CaPt4In6 in I-42m; r2SCAN meta-GGA; energy of formation -0.68 eV per atom
VMnSb in F-43m; r2SCAN meta-GGA; wavelength (dip in reflectance) 530 nm; reflectance (dip in reflectance) 38 %